According to ωB97M-V//r²SCAN+rVV10, SiMe3Cl adsorbed on GaN(10-10), with one F on each top Ga and one H on each top N (coverage 1.01 per nm², reacted: split into SiC3H9F (with F from the surface, unbound) and Cl (on Ga), 1 Si-Cl bond opened) (remark: not checked against measurements; other products may be lower) has an adsorption energy of the reacted state relative to the gas-phase molecule (negative if exothermic) of -1.59 eV. According to RPBE-D3//r²SCAN+rVV10, MoCl5 on the clean rutile SnO2(110) surface (coverage 0.78 per nm², reacted: split into MoCl3 (on O and Sn) and 2 × Cl (on Sn), 2 Mo-Cl bonds opened) (remark: not checked against measurements; depends on the slab's thickness; other products may be lower) has an adsorption energy of the reacted state relative to the gas-phase molecule (negative if exothermic) of -2.95 eV. According to rev-vdW-DF2//r²SCAN+rVV10, XeF2-adsorbed hydroxylated bixbyite In2O3 (111) surface, 3.4 bridging OH groups/nm² (coverage 0.56 per nm², reacted: split into Xe (unbound) and 2 × F (on In), 2 Xe-F bonds opened) (remark: not checked against measurements; other products may be lower) has an adsorption energy of the reacted state relative to the gas-phase molecule (negative if exothermic) of -1.33 eV. According to RPBE-D3//r²SCAN+rVV10, HNMe2 adsorbed on GaAs(110), with one OH on each top Ga and one H on each top As (coverage 0.74 per nm², reacted: C2H8N (with H from the surface, unbound)) (remark: not checked against measurements; the surface is metastable, as it has a lower form; other products may be lower) has an adsorption energy of the reacted state relative to the gas-phase molecule (negative if exothermic) of -1.57 eV.